Crystal  System  Theory  Remark  Solute–vacancy binding energy for an adjacent Ru vacancy (positive = attraction) [eV]  ΔE‡ for the hop into a neighboring Ru vacancy [eV]
Na substituting for Ru in amorphous Ru70Ta30  arithmetic mean over sites  RPBE on r2SCAN geometries  not checked against measurements; a learned potential made the glass; only 1 site gave a value; sites were chosen for an easy hop of the host's atom  0.45  0.25